When the first transition state in the aqueous cleavage of the Si-H bond of SiH2(NH2)-H (a cluster model of hydrogen-rich nitride or polysilazane) by water (3 further explicit waters, in pure water, associative path; at this point: Si-O forms and 4 H transfers) is calculated with ωB97M-V/SMD//B3LYP-D4, the WBI of the Si–H bond to the leaving group is 0.92, the IAO charge on the central Si atom is 0.94 e, the IAO charge on the leaving H is -0.17 e and the WBI of the forming Si–O bond is 0.30.
We ran TASK on r2SCAN geometries on P63mc InN containing 2.0×10²¹ cm⁻³ of C_In substitutional defects (6.25% of In sites) (neutral-dopant supercell, cell held at the pristine r2SCAN lattice, mirror-only site symmetry, spin-orbit coupling omitted) (remark: not checked against measurements; the host is distorted throughout the cell; the Fermi level is uncertain) and found that its Fermi energy EF above the conduction-band minimum (CBM) is 1.751 eV.
We ran RPBE on r2SCAN geometries on Al solute in HfC (Fm-3m, No. 225) (rich limits from the elemental reference phases or the onset of spontaneous vacancy formation, neglecting secondary compound phases) (remark: not checked against measurements) and found that its Hf-rich equilibrium activation enthalpy of interstitial diffusion, with its most stable site as the zero of energy is 5.23 eV and its C-rich equilibrium activation enthalpy of interstitial diffusion, with its most stable site as the zero of energy is 6.35 eV.
We ran optB88-vdW//rev-vdW-DF2 on CH3CH2I(a) → CH3CHI(a) + H(a) on Ru(0001) precovered with 0.6 p-cymene/nm² (1.59 nm² cell, cymene: p-cymene) (remark: the same calculation in rev-vdW-DF2 missed its lab check on clean surfaces' barriers; only an estimate, as no saddle converged; the clean surface's cell may differ in width; the clean surface's value is doubtful; further bonds break past the saddle; the top lies below the separated reactants or products) and found that its difference in gas-referenced transition-state energy between the covered and clean surfaces (covered − clean) is 0.33 eV.
When Sc on Si's site in Si2N2O (Cmc21) (in its lowest form at each charge) is calculated with HSE06 (remark: not checked against measurements), the Ω_rel for q = -1 with EF at the valence-band maximum is 14.8 Å³, the defect relaxation volume in charge state -1 at EF = E_CBM is 5.5 Å³, the slope of defect formation energy vs. (001) biaxial tensile strain, charge state -1, Fermi level at VBM is -248 meV/% and the ∂E_form/∂ε for [100] uniaxial loading with free lateral relaxation, tensile strain positive, charge -1, Fermi energy at the VBM is -139 meV/%.
When the elementary step SiH3Cl* → SiH2Cl* + H* on CoSi2(111) (Si termination) with CH2CHCH2 pre-adsorbed at 6.3 per nm² (1.12 nm² of surface per periodic cell) is calculated with harmonic transition-state theory on r2SCAN+rVV10//rev-vdW-DF2 (remark: the same calculation in rev-vdW-DF2 missed its lab check on clean surfaces' barriers; the surface itself rearranges; the layer rearranges into a higher form than its reference, and a lower one may exist; the barrier may be too high, as the path starts above the reactants' lowest state; the search may have missed a lower arrangement of the layer; a lower path may have been missed; DFT didn't follow the whole path), the log10 of the reverse rate coefficient in s⁻¹ per surface site at 300 °C, for unit coverages of the reacting species is -0.6.
When the aqueous cleavage of the Ga-O bond of Ga(OH)2(H2O)-OSn(OH)3 (a cluster model of an oxide of In, Ga, Zn or Sn, such as IGZO or ITO) by acid hydrolysis with H3O⁺ (3 further explicit waters, etchant at 1 mol/L, hydrolysis) is calculated with ωB97M-V/C-PCM//B3LYP-D4 (remark: this method missed its lab check; the change with temperature is unreliable; a structure keeps a stray imaginary mode; the metal has fewer neighbors than in many solids, so may react far more easily than its film; the metal may hold too few waters; ωB97M-V's barriers on metals are below measured ones; forms with a further bridge, which can be much lower, were left out), the decadic logarithm of the Eyring–Polanyi rate per bond in s⁻¹ at 80 °C with etchant at 1 mol dm⁻³ is 5.9 and the decadic logarithm of the Eyring–Polanyi rate per bond in s⁻¹ at 160 °C with etchant at 1 mol dm⁻³ is 7.2.
When an O atom (neighbours Ga at 1.83 Å (which has 4 O), In at 1.99 Å (4 O), Zn at 2.04 Å (4 O); 2.85 Å from the defect) at an O vacancy (charge 0; the missing O was bonded to 2 In and 1 Zn; nearest metals In at 1.8 Å, Zn at 2.1 Å, In at 2.5 Å, Ga at 3.1 Å and Ga at 3.6 Å) in low-density a-InGaZnO4 model with ρ = 5.24 g·cm⁻³ (broadening = 1 eV, energy calibrated to expt. ZnO peak) is calculated with LAK with a full core hole on r2SCAN geometries (remark: not checked against measurements; a learned potential made the glass), the X-ray absorption cross-section σ at O K-edge peak 1 of 4 is 0.40 Mb, the O K-edge XAS intensity at the top of peak 2 of 4 (as a cross section) is 1.00 Mb, the O K-edge absorption cross section at the 3rd of 4 peaks is 0.58 Mb and the photoabsorption cross-section σ at O K-edge peak 4 of 4 is 0.57 Mb.
When a surface O atom (bonded to H and Zr, and to Cl of the adsorbate; 0.9 Å above the adsorbate-free surface's top heavy atom) beside intact adsorbed Cl2 on hydroxylated (-111) surface of monoclinic ZrO2 with 4.5 bridging OH groups per nm² (surface concentration Γ = 0.75 nm⁻²) is calculated with PBEsol ΔSCF on r2SCAN+rVV10 geometries (remark: its lab check passed, but had no case like this; at best metastable, as a reacted form is lower; a bond of the surface opens; less sure, as electrons probably drifted into a level that the hole pulls down), the EB(O 1s) (adsorbate-free surface E_vac = 0, calibrated to one experimental line) is 536.63 eV and the XPS chemical shift of O 1s from the substrate component is 1.80 eV.
When gaseous Fe(CO)4(N2)⁻ (doublet, in loosely held pieces, anion of: tetracarbonyl(dinitrogen)iron) is calculated with ωB97X-D3(BJ), the Fe partial atomic charge (Hirshfeld) is -0.16 e and the spin population (Hirshfeld) of the iron atom is 0.82.
When interstitial F in Ta2C (P-3m1) (under 1 bar each of HF and H2, if no compound forms) is calculated with PBEsol on rescaled r2SCAN geometries (remark: not checked against measurements), the base-10 logarithm of the solid solubility of fluorine at 100 °C in atoms per matrix atom is -31.3, the base-10 logarithm of the solid solubility of fluorine at 400 °C in atoms per matrix atom is -19.7 and the base-10 logarithm of the solid solubility of fluorine at 800 °C in atoms per matrix atom is -14.3.
We ran r2SCAN+rVV10 on a gain peak (mostly the B-O stretch of O bonded to B and Hf) in the infrared difference spectrum (after less before, reacting groups only, field normal to the surface, 20 cm-1 line width) of the step B-O-H* + Hf(NMe2)4 → B-O-Hf(NMe2)3* + HNMe2 (earlier: BCl3 binds at O-H and loses Cl as HCl, then H2O replaces the grafted group's Cl with OH, releasing HCl (twice)) on Q³ α-cristobalite SiO2(101) surface (4.9 SiOH nm⁻²) (cell covering 1.6 square nanometres) (remark: not checked against measurements; the product may have lower forms) and found that its IR intensity gained per cell (single-line equivalent at equal height) is 160 km/mol.
When La on Hf's site in monoclinic HfO2 (P21/c) (charge +2, spin 3/2, about C1 symmetry, nucleus: O with 3 Hf at 2.09 to 2.24 Å and 1 O at 2.31 Å, 8.01 Å from the atom with the most spin) is calculated with r2SCAN on HSE06 geometries (remark: a lower, rearranged state exists; in a test radical the isotropic part was over 25% off the all-electron value), the isotropic hyperfine parameter a for ¹⁷O is -22.7 MHz and the axial component of the ¹⁷O hyperfine tensor, (A∥ − A_iso)/2 is -20.9 MHz.
We ran rev-vdW-DF2 on CH2OH on EtCp-precovered Rh(111) (1.9 EtCp/nm²) (1.57 nm² of surface per periodic cell) and found that its d(C_ads–Rh_surf), shortest is 2.06 Å, its d(O_ads–Rh_surf), shortest is 2.33 Å, its length of the C–H bond in the adsorbed state is 1.10 Å, its length of the C–O bond in the adsorbed state is 1.46 Å and its length of the O–H bond in the adsorbed state is 0.99 Å.
When a single Fe atom adsorbed on Pd(111) is calculated with GGA-PBEsol, the d_min(adatom–Pd) at the saddle point of the lowest-energy hopping path is 2.28 Å, the transition-state height above the clean surface's topmost atom, for the lowest-barrier hop is 1.64 Å, the Bader partial charge at the lowest-barrier hop's transition state is 0.60 e and the absolute value of the Hirshfeld-projected spin moment on the adatom, easiest-hop TS is 3.58 μB.
When the F-doped Σ3 (111)[1-10] coherent twin grain boundary of fcc Ir (sitting substitutionally on Ir positions, solute excess counted as 5.21 solute atoms per nm²) is calculated with PBEsol + spin-orbit coupling + Landauer transport (remark: the same calculation in r2SCAN missed its lab check on pure metals' clean boundaries; may not be converged), the solute-induced increase in specific grain boundary resistance is 0.568 fΩ m², the area-specific resistance is 0.705 fΩ m², the mean probability of electron backscattering at the interface is 56.1 % and the Landauer conductance divided by cross-sectional area is 0.7959 ×10¹⁵ S/m².
When the reaction H2O(g) + C2H5* → OH* + C2H6(g) (exchange with a surface group; the molecule's H atom bonds to the surface group's C atom, and the rest of the molecule stays on the surface) at a surface In atom on H-passivated InN(0001), except at the reaction site (three out of four top-layer atoms carry H, as does an In next to the site, 1.30 nm² simulation cell) is calculated with HSE06-D3(BJ)//r2SCAN+rVV10 (remark: not checked against measurements), the surface reaction barrier from the adsorbed reactant, E_act is 0.95 eV, the transition-state energy relative to the separated reactants is -0.16 eV and the reverse reaction barrier relative to the adsorbed product state is 0.87 eV.
When a Ga atom (bonded to 4 O; 3.36 Å from the defect) at interstitial H (charge -1; as H on metal; nearest metals In at 1.7 Å, Ga at 2.7 Å, In at 2.8 Å, Ga at 2.8 Å and Ga at 3.4 Å) in amorphous In-Ga oxide (In:Ga = 1:1) is calculated with HSE06 on r2SCAN geometries (remark: such values missed their lab check; a learned potential made the glass; usually not the lowest form at this charge), the ⁷¹Ga C_Q is -18.6 MHz.
We ran GGA-PBEsol on one adsorbed molybdenum atom at a step with a triangular microfacet (B type) on the (0001) surface of zirconium (remark: the adatom is metastable, as it's lower once it enters or rearranges the surface) and found that its minimum Zr distance at the step's foot is 2.46 Å and its Hirshfeld local magnetic moment magnitude at the bottom of the step is 0.00 μB.
When the aqueous-phase reaction of NH2O⁻ with the hydrogen-terminated Si10 cage that cleaves the Si(OH)2-Si bond at an edge site representing the (100) surface (3 extra explicit H2O, [etchant] = 1 M, associative pathway) is calculated with ωB97M-V/SMD//B3LYP-D4 (remark: this method missed its lab check), the Gibbs free energy barrier at 25 °C (largest rise from the reactants or any preceding minimum) is 43.7 kJ mol⁻¹ and the decadic logarithm of the Eyring–Polanyi rate per bond in s⁻¹ at 25 °C with etchant at 1 mol dm⁻³ is 5.1.
When the aqueous cleavage of the Si-N bond of SiF3-NHSi(OH)3 (a cluster model of silicon nitride) by F⁻ (3 further explicit waters, etchant at 1 mol/L, associative path) is calculated with r2SCAN-D4/SMD//B3LYP-D4 (remark: this method missed its lab check), the reactant-complex free energy at 25 °C, referenced to the free reactants is 0.8 kJ mol⁻¹, the G_rel of the 1st TS (forming Si–F bond, 25 °C, zero at separated reactants) is 7.6 kJ mol⁻¹, the ΔG of the first intermediate (adduct) vs. separated reactants at 25 °C is -40.3 kJ mol⁻¹, the Gibbs free energy of TS2 (Si–O bond formation) relative to the separated reactants at 25 °C is -4.0 kJ mol⁻¹, the ΔG(IM2) relative to isolated reactants (adduct, T = 25 °C) is -8.3 kJ mol⁻¹ and the TS3 Gibbs energy vs. free reactants (2 H transfers, 25 °C) is -5.4 kJ mol⁻¹.
We ran r²SCAN on anatase TiO2 (I41/amd) doped with F on 3.12% of the O sites (1.8×10²¹ cm⁻³) (periodic neutral impurities, r2SCAN lattice of the undoped host, spin-orbit coupling neglected) (remark: the same calculation in HSE06 missed its lab check) and found that its EF − EV is 3.124 eV, its electron optical effective mass is 1.16 m0 and its unscreened plasma frequency is 1.47 eV.
When ruthenium diffusion by exchange with a vacancy in IrAl (Pm-3m, No. 221) (starting from Ru_Al + V_Al, lowest-energy pair with Ru moved to the Ir site) is calculated with RPBE on r2SCAN geometries (remark: the same calculation in r2SCAN missed its lab check; an upper bound), the activation energy of diffusion at a fixed vacancy concentration is 1.82 eV.
When an O atom (bonded to 3 In and 1 Zn; to 2 In and 2 Zn without the defect; 2.01 Å from the defect) at an O vacancy with one H 4.1 Å away (charge -1; as H on metal; the missing O was bonded to 2 In and 2 Zn; the metals nearest to the vacant site are Zn at 1.6 Å, In at 1.8 Å, In at 2.5 Å, In at 3.1 Å and Zn at 3.3 Å) in amorphous oxide of In and Zn in the atomic ratio 1:1 is calculated with HSE06 on r2SCAN geometries (remark: such values missed their lab check; a learned potential made the glass; metals trap two of the electrons, and in HSE06 such forms are almost never as stable as charge +1), the ¹⁷O quadrupolar coupling constant C_Q is -0.88 MHz.